Computed values

1. monoclinic HfO2 in P21/c, (La_Hf + F_O) complex, charge +1, spin 1/2, on the O site with 3 Hf at a mean 2.08 Å, about C1 symmetry, nucleus: Hf with 7 O at 2.03 to 2.23 Å, 3.11 Å from the atom with the most spin: HSE06 (remark: the isotropic part lacks core polarization) ¹⁷⁷Hf Fermi contact hyperfine interaction -7.44 MHz, ¹⁷⁷Hf anisotropic hyperfine parameter b (A∥ = a + 2b) -0.34 MHz